Computed values

monoclinic ZrO2, oxygen interstitial paired with substitutional hafnium on the zirconium site, charge +1, spin 1/2, about C1 symmetry, nucleus: O with 1 Hf at 2.05 Å, 2 Zr at 2.09 to 2.15 Å and 1 O at 2.32 Å, 2.32 Å from the atom with the most spin; HSE06 (remark: this charge is never the stable one); ¹⁷O HFC principal value A_ii (lowest in magnitude): -4.51 MHz; ¹⁷O principal hyperfine coupling constant (middle by magnitude): -4.90 MHz; ¹⁷O A-tensor eigenvalue of largest magnitude: -52.8 MHz; core correction A_1c to the ¹⁷O Fermi-contact hyperfine coupling: 13.5 MHz
rutile SnO2, substitutional chromium on the tin site, charge +1, spin 1/2, about D2h symmetry, nucleus: O with 3 Sn at 2.04 to 2.09 Å, 3.79 Å from the atom with the most spin, mean of 4 alike; HSE06 (remark: the ground state is unsure); ¹⁷O HFC principal value A_ii (lowest in magnitude): -2.42 MHz; ¹⁷O principal hyperfine coupling constant (middle by magnitude): -2.56 MHz; ¹⁷O A-tensor eigenvalue of largest magnitude: -4.84 MHz; core correction A_1c to the ¹⁷O Fermi-contact hyperfine coupling: 0.13 MHz